Computed values

* YSc4InN6 [P4mm]: MACE-MPA-0 (machine-learned potential) G_Hill 126.4 GPa, Young's modulus E in the Hill approximation 304.6 GPa, second-order elastic constant C11 371.2 GPa, second-order elastic constant C12 65.46 GPa, second-order elastic constant C13 104.7 GPa, second-order elastic constant C33 266.5 GPa
* MgGeO3 [R-3], on the lattice of MgTiO3: PET-OMat-S (machine-learned potential) G_Hill 78.11 GPa, Young's modulus E in the Hill approximation 195.8 GPa, second-order elastic constant C11 285.4 GPa, second-order elastic constant C12 98.40 GPa, second-order elastic constant C13 52.92 GPa, second-order elastic constant C33 227.7 GPa